Computed values

crystal & case & theory & remark & total spin magnetization in charge state +1 [Bohr magnetons] & d(Si–Si), shortest across the vacancy in the +1 charge state [Å] & highest Hirshfeld atomic spin density, on C, q = +1 [Bohr magnetons] \\
\hline
C vacancy near the interface of nitrided SiO$_2$ on the polar faces of 4H-SiC & 3.2 Å into the 4H-SiC from interface 2, the C face, (000-1), of 4H-SiC against nitrided SiO2, at a site bonded to 4 Si & HSE06 & one site in one model; the carrier is trapped on other atoms nearby; involves a charge that breaks a bond of the interface's own & 1 & 3.10 & 0.59 \\